Crystal & Symmetry & Functional & Remark & Largest on-site spin moment [μ_B] \\
\hline
La3Cr2N6 & I4/mmm & PBEsol+SOC & doubtful & 0.073 \\